Crystal & Symmetry & System & Functional & Near-Fermi-level density of states (DOS, window half-width ≈ 0.2 eV) [states/eV per atom] \\
\hline
BaVO3 & Pm-3m & -3% uniaxial strain along [111] & LDA & 0.324 \\
yttrium nickel palladium germanide Y2NiPdGe & #44 & - & PBEsol & 0.723 \\